Computed values

When AgNiCo3O8 [R-3m] is calculated with DFT (r2SCAN), the average volume per atom is 11.4 A^3/atom.
Experiment gives YSi2 (P6/mmm) a density of 4.265 g/cm³ (hexagonal, X-ray). When YSi2 [P6/mmm] is calculated with DFT (r2SCAN), the ρ_calc is 4.20 g/cm^3, the energy relative to competing phases is 96 meV atom⁻¹, the cohesive energy Ec is 5.03 eV/atom and the Fermi-level density of states is 0.61 per eV per atom.